First-principles data

At the r²SCAN level, HfIrZnAl in #216 shows a mean Bader basin volume (Hf) of 12.8 Å³, a mean Bader basin volume (Ir) of 27.9 Å³, a mean Bader basin volume (Zn) of 14.4 Å³ and a mean Bader basin volume (Al) of 7.6 Å³. At the r²SCAN level, Zr2Zn2Al in #127 shows a mean interband ε2 from 800 to 2500 nm of 30.